First-principles data

LDA (VWN) predicts that Ni3RhAl4 in Im-3m (remark: doubtful: it includes the strain energy of another functional's geometry) has an energy of mixing from NiAl and RhAl in the Pm-3m structure of 40.10 meV/atom.